With optB88-vdW//rev-vdW-DF2, we obtain for the reaction CH3CHO* → CH3CO* + H* on Al/Cu-terminated η2-CuAl(001) (axes b < c < a) (remark: the same calculation in rev-vdW-DF2 missed its lab check) an activation barrier from the adsorbed reactant of 0.67 eV and an energy of the transition state relative to the gas-phase reactant of -1.43 eV. Calculations on the reaction Pt(CH3)3(Cp)* → Pt(CH2)(CH3)2(Cp)* + H* on Si-terminated PtSi(011) (axes b < a < c) precovered with 17.7 Pt per nm² (1.58 nm² cell) with r²SCAN+rVV10//rev-vdW-DF2 (remark: the same calculation in rev-vdW-DF2 missed its lab check on clean surfaces' barriers; an adsorbed state may be short-lived; the barrier may be far too high, as the path may not begin at the reactant's lowest pose) yield an activation barrier from the adsorbed reactant of 0.65 eV. Calculations on CH<sub>2</sub>C* dissociation into CHC* + H* on ScSi(010) (Sc/Si termination, c < a < b setting) with RPBE//rev-vdW-DF2 yield an activation barrier from the adsorbed reactant of 0.96 eV. With optB88-vdW//rev-vdW-DF2, we obtain for the reaction Mo(CH2CHCH2)Cp(CO)2* → Mo(cyclo[CCHCHCHCH])(CH2CHCH2)(CO)2* + H* on Mo(110) precovered with 4.6 O per nm² (1.75 nm² cell) (remark: the same calculation in rev-vdW-DF2 missed its lab check on clean surfaces' barriers; the barrier may be too high, as the path starts above the reactants' lowest state) an activation barrier from the adsorbed reactant of 1.64 eV and an energy of the transition state less that on the clean surface, both relative to the gas of 0.99 eV. With RPBE//rev-vdW-DF2, we obtain for the reaction CH2CHCHC* → CHCHCHC* + H* on Pt(111) an activation barrier from the adsorbed reactant of 0.76 eV. With optB88-vdW//rev-vdW-DF2, we obtain for the reaction CH3CH2OH* → CH2CH2OH* + H* on Ir(111) precovered with 1.9 (MeCp) per nm² (1.61 nm² cell) (remark: the same calculation in rev-vdW-DF2 missed its lab check on clean surfaces' barriers) an activation barrier from the adsorbed reactant of 0.96 eV and a reverse activation barrier from the separately adsorbed products of 1.01 eV. With optB88-vdW//rev-vdW-DF2, we obtain for the reaction Ru(C6H6)(tmm)* → Ru(CH2C(CH)CH2)(C6H6)* + H* on Ru(0001) precovered with 10.1 O per nm² (1.59 nm² cell, tmm: trimethylenemethane) (remark: the same calculation in rev-vdW-DF2 missed its lab check on clean surfaces' barriers) an activation barrier from the adsorbed reactant of 1.14 eV and an energy of the transition state less that on the clean surface, both relative to the gas of 0.91 eV. With r²SCAN+rVV10//rev-vdW-DF2, we obtain for Al(CH3)2(Cp)* ⟶ Al(CH<sub>3</sub>)<sub>2</sub>* + (Cp)* on Al/Ru-terminated RuAl (110) (remark: the same calculation in rev-vdW-DF2 missed its lab check; an adsorbate's ring lies on the surface, and has nearly left its metal; the slab's lower magnetic state isn't used; further bonds break past the saddle) an activation barrier from the adsorbed reactant of 0.41 eV. Calculations on the reaction Ni(CH2CHCH2)(Cp)* → Ni(CH2CCH2)(Cp)* + H* on Si-terminated NiSi2(111) precovered with 15.6 Ni per nm² (1.15 nm² surface supercell) with rev-vdW-DF2 (remark: this method missed its lab check on clean surfaces' barriers) yield an activation barrier from the adsorbed reactant of 1.14 eV and an energy of the transition state relative to the gas-phase reactant of -1.33 eV. With RPBE//rev-vdW-DF2, we obtain for the surface reaction CH<sub>2</sub>OH_ads → CH<sub>2</sub>_ads + OH_ads on NiAl(100), Al termination an activation barrier from the adsorbed reactant of 0.50 eV. Calculations on SiHI<sub>2</sub>_ads → SiI<sub>2</sub>_ads + H_ads on silicon-terminated Mo<sub>5</sub>Si<sub>3</sub>(110) with r²SCAN+rVV10//rev-vdW-DF2 (remark: the same calculation in rev-vdW-DF2 missed its lab check) yield an activation barrier from the adsorbed reactant of 0.69 eV. With RPBE//rev-vdW-DF2, we obtain for the adsorbed-state conversion of Hf(NH<sub>3</sub>)Br into Hf(HBr)(NH<sub>2</sub>) on (100)-oriented HfN with hafnium/nitrogen surface termination (remark: the path's real top is probably higher; only an estimate, as no saddle converged; a reactant or product has no intact minimum) an activation barrier from the adsorbed reactant of 1.76 eV. Calculations on the reaction Rh(EtCp)(chd)* → Rh(chd)* + (EtCp)* on Rh(211) precovered with 11.2 H per nm² (1.78 nm² cell, chd: 1,3-cyclohexadiene) with r²SCAN+rVV10//rev-vdW-DF2 (remark: the same calculation in rev-vdW-DF2 missed its lab check on clean surfaces' barriers; the saddle has no imaginary mode on a rigid slab; an earlier saddle may be higher; the slab's lower magnetic state isn't used) yield an activation barrier from the adsorbed reactant of 0.19 eV and an energy of the transition state relative to the gas-phase reactant of -3.38 eV. Calculations on the ligand dissociation step Ni(cyclo[CCHCHCHCH])(ad) → cyclo[CCHCHCHCH](ad) + Ni(ad) on the Al-terminated (10-11) facet of Ni<sub>2</sub>Al<sub>3</sub> with RPBE//rev-vdW-DF2 (remark: the saddle is mainly another motion than the bond's breaking) yield an activation barrier from the adsorbed reactant of 1.59 eV. Calculations on the reaction SiHCl3* → SiHCl2* + Cl* on Si-terminated MnP-type RhSi(011) (axes b < a < c) precovered with 7.6 Cl per nm² (1.58 nm² surface supercell) with rev-vdW-DF2 (remark: this method missed its lab check on clean surfaces' barriers; the layer rearranges into a higher form than its reference, and a lower one may exist) yield an activation barrier from the adsorbed reactant of 2.00 eV and an energy of the transition state relative to the gas-phase reactant of 1.67 eV. With optB88-vdW//rev-vdW-DF2, we obtain for the reaction SiCl4* → SiCl3* + Cl* on Si-terminated CoSi2(111) precovered with 2.7 Me-amd per nm² (1.49 nm² cell, Me-amd: N,N'-dimethylacetamidinate) (remark: the same calculation in rev-vdW-DF2 missed its lab check on clean surfaces' barriers; the layer has a lower arrangement that the search missed; the barrier may be too low, as DFT didn't follow the whole path) an activation barrier from the adsorbed reactant of 0.76 eV and an energy of the transition state relative to the gas-phase reactant of -0.33 eV. Calculations on MoOBr* → MoBr* + O* on Si-terminated Mo<sub>3</sub>Si(110) with 17.7 Si/nm² preadsorbed (1.35 nm² surface supercell) with r²SCAN+rVV10//rev-vdW-DF2 (remark: the same calculation in rev-vdW-DF2 missed its lab check on clean surfaces' barriers; the surface itself rearranges; the saddle has no imaginary mode on a rigid slab; the search may have missed a lower arrangement of the layer) yield an activation barrier from the adsorbed reactant of 0.71 eV. Calculations on Al(C<sub>2</sub>H<sub>5</sub>)F<sub>2</sub>(ads) → AlF<sub>2</sub>(ads) + C<sub>2</sub>H<sub>5</sub>(ads) on Al-terminated ZrAl3-type ZrAl<sub>3</sub>(110) with rev-vdW-DF2 (remark: this method missed its lab check) yield an activation barrier from the adsorbed reactant of 0.47 eV and an energy of the transition state relative to the gas-phase reactant of -1.60 eV. With rev-vdW-DF2, we obtain for the reaction AlH2Cl* → AlHCl* + H* on Al/Cu-terminated θ-CuAl2(101) (remark: this method missed its lab check) an activation barrier from the adsorbed reactant of 0.16 eV and an energy of the transition state relative to the gas-phase reactant of -1.35 eV. With r²SCAN+rVV10//rev-vdW-DF2, we obtain for H loss from adsorbed SiH<sub>4</sub> to give SiH<sub>3</sub>* and H* on the Co/Si termination of CoSi(100) after preadsorption of 3.4 CO/nm² (1.17 nm² surface supercell) (remark: the same calculation in rev-vdW-DF2 missed its lab check on clean surfaces' barriers; it may split as it lands; the slab's lower magnetic state isn't used) an activation barrier from the adsorbed reactant of 0.26 eV. Calculations on the reaction NO* → N* + O* on Si/Ti-terminated C54-TiSi2(131) (axes a < b < c) with RPBE//rev-vdW-DF2 yield an activation barrier from the adsorbed reactant of 0.38 eV. With RPBE//rev-vdW-DF2, we obtain for the reaction Al(CH3)2Cl* → Al(CH3)Cl* + CH3* on Al-terminated γ-TiAl(110) precovered with 17.5 F per nm² (1.37 nm² surface supercell) (remark: the surface itself rearranges; the layer has a lower arrangement that the search missed; the barrier may be too high, as the path starts above the reactants' lowest state; the search may have missed a lower arrangement of the layer; may include a further rebuilding of the surface; DFT didn't follow the whole path) an activation barrier from the adsorbed reactant of 1.22 eV. With RPBE//rev-vdW-DF2, we obtain for CH<sub>3</sub>CH<sub>2</sub>CH<sub>2</sub>CH* → CH<sub>3</sub>CH<sub>2</sub>CH<sub>2</sub>C* + H* on the Mo/Si-terminated (110) surface of tetragonal MoSi<sub>2</sub> an activation barrier from the adsorbed reactant of 0.30 eV. Calculations on the reaction RuCl2(CO)3* → RuCl2(CO)2* + CO* on Ru/Si-terminated CsCl-type RuSi(110) precovered with 16.5 Ru per nm² (0.97 nm² surface supercell) with rev-vdW-DF2 (remark: this method missed its lab check on clean surfaces' barriers; the program warned about an electronic state; an adsorbed state may be short-lived; it may split as it lands; the surface itself rearranges) yield an activation barrier from the adsorbed reactant of 0.37 eV. Calculations on SiH<sub>3</sub>SiHSiH<sub>3</sub>(ads) → SiH<sub>3</sub>SiH(ads) + SiH<sub>3</sub>(ads) on HfSi(210) (Si termination, cell axes b < c < a) with RPBE//rev-vdW-DF2 yield an activation barrier from the adsorbed reactant of 0.62 eV. With RPBE//rev-vdW-DF2, we obtain for the elementary step *CH<sub>3</sub>C(CH<sub>2</sub>)NCH → *CH<sub>2</sub>C(CH<sub>2</sub>)NCH + *H on the Ni/Si-terminated (010) facet of NiSi in the cell setting with b < a < c an activation barrier from the adsorbed reactant of 1.12 eV. With r²SCAN+rVV10//rev-vdW-DF2, we obtain for the Rh(CH<sub>2</sub>CHCH<sub>2</sub>)(CO)<sub>2</sub>* → Rh(CH<sub>2</sub>CHCH<sub>2</sub>)(CO)* + CO* step on a mixed Al/Rh-terminated RhAl(110) slab carrying 4.0 co-adsorbed C<sub>2</sub>H<sub>5</sub> per nm² (1.01 nm² surface supercell) (remark: the same calculation in rev-vdW-DF2 missed its lab check on clean surfaces' barriers; the layer rearranges into a higher form than its reference, and a lower one may exist) an activation barrier from the adsorbed reactant of 0.22 eV. With RPBE//rev-vdW-DF2, we obtain for the elementary step CH<sub>4</sub>* → CH<sub>3</sub>* + H* on the CH<sub>3</sub>-precovered (7.8 per nm²) Si-terminated NbSi<sub>2</sub>(10-12) surface (1.53 nm² surface supercell) (remark: the surface itself rearranges; may include a further rebuilding of the surface) an activation barrier from the adsorbed reactant of 1.58 eV, an energy of the transition state relative to the gas-phase reactant of 1.67 eV and an energy of the transition state less that on the clean surface, both relative to the gas of 0.23 eV. Calculations on HCl(ad) → Cl(ad) + H(ad) on the Si-terminated tetragonal WSi<sub>2</sub>(112) slab pre-dosed with 8.0 Cl per nm² (1.24 nm² surface supercell) with RPBE//rev-vdW-DF2 (remark: the surface itself rearranges; the layer rearranges into a lower form than its reference; the layer has a lower arrangement that the search missed; counts from the reactant's rearranged layer; may include a further rebuilding of the surface; the reactant is unbound in this method, so this means little) yield an activation barrier from the adsorbed reactant of 0.92 eV.